Ru(0001) surface with a 1/4 ML p(2×2) oxygen adlayer in hcp hollow sites, surface Ru atom (bonded to O and 9 Ru, and to C of the adsorbate; 1.0 Å below the adsorbate-free surface's top heavy atom; one of 2 alike) beside intact adsorbed RuCpEt(CO)2, coverage 0.99 × 10¹⁴ cm⁻²
functional: r2SCAN ΔSCF on r2SCAN+rVV10 geometries
remark: its lab check passed, but had no case like this; at best metastable, as a reacted form is lower
EB(Ru 3d5/2) (EF = 0, calibrated to one experimental line): 280.14 eV
binding energy offset of the ruthenium 3d5/2 photoemission peak from the substrate's own peak: 0.14 eV
Ru 3d5/2 CLS in the initial-state approximation, relative to the substrate peak: 0.18 eV
relaxation contribution to the Ru 3d5/2 chemical shift with respect to the substrate peak: -0.04 eV